Calculated properties

## AsEt3 adsorbed on bare Cu(111), coverage 0.67 per nm², intact
r²SCAN+rVV10 results
net QTAIM charge of the adsorbate: 0.21 e
work function shift upon adsorption: -1.06 eV

## cubic NiAl in Pm-3m, Fe_{Ni}
optB86b-vdW on r²SCAN geometries results
remark: not checked against measurements
defect formation energy of dissolved Fe, chemical potentials fixed by bulk Fe and bulk Ni: 0.65 eV

## monoclinic YAl₃N₄ in Cm, B_{N}, ordered alloy, Wyckoff position 2a, neighbors: 2 Al + 2 Y, mean distance 1.99 Å, optimal growth conditions for incorporation on this site, element-referenced chemical potentials B: -0.57 eV, N: -2.89 eV
r²SCAN with HSE06 band edges results
remark: an unsure finite-size correction; the host itself is unstable; the chemical potentials are unsure; not checked against measurements
charge-state +5 formation energy (EF at the VB maximum): -5.06 eV

## amorphous Si₃N₄ with 4.3 NH₂ and 4.3 NH per 100 Å² of surface, tricarbonyl(2,3-dimethylbutadiene)ruthenium adsorbed on a full inhibitor layer of acetylacetone (enol) (bound by Hacac + NH2* → C5H7O2* + NH3; 3.4 per nm²), less one molecule per cell,, A = 1.16 nm² per cell
transition-state theory on optB88-vdW//r²SCAN+rVV10 results
remark: not checked against measurements; one patch of a glass that a learned potential made; the slab has a lower form; with estimated vibrations
activation energy for molecular desorption from the Arrhenius equation at 250 °C: 0.96 eV
log10[k_des,mol (s⁻¹)] at 150 °C: 6.9
log10[k_des,mol (s⁻¹)] at 250 °C: 9.2
log10[k_des,mol (s⁻¹)] at 350 °C: 10.6